Crystal	Space group	Method	net spin moment [μB per atom]
Ir5PtIn3GeS4	No. 3	HSE	0.00
Cs2TlAgCl6	No. 225	r2SCAN+rVV10	0.00
Be2AlSbTe2	No. 9	r2SCAN+rVV10	0.00
BeB4	Pnma	r²SCAN	0.00
Hf8B4O3	No. 166	r²SCAN	0.00
Be3Hf2O7	P-421m	r²SCAN	0.00
CdV2O4(OH)2	Pnma	r²SCAN	0.18
barium oxide	No. 187	r²SCAN	0.00
LuMn26Co27	No. 221	r²SCAN	1.97
MgSc2HfTe6	No. 162	r2SCANh	0.00
Pb3Ru4O13	Pmma	r²SCAN	0.00
ScCoC	No. 131	r²SCAN	0.00
Hf2Cu2Ga3	No. 63	r²SCAN	0.00
Ba2La3Pd9P7	No. 174	r2SCAN+rVV10	0.00
Hf3Sn2C2	No. 166	r²SCAN	0.00
Be31InPTe31	P1	r²SCAN	0.00
MgAl2Si10O24	No. 8	r²SCAN	0.00
Ag2GaAl2C	No. 147	r²SCAN	0.00
Ba7Ca16HgBr48	No. 143	r2SCAN0	0.00
Sr4NiPd3B4N4	No. 49	r²SCAN	0.00
CsCl-type PdIn	-	r²SCAN	0.00
KAgV2F12	No. 148	r²SCAN	0.00
Rh4GaGeAs2	Pm	r2SCAN+rVV10	0.00
PdSnS	No. 29	r²SCAN	0.00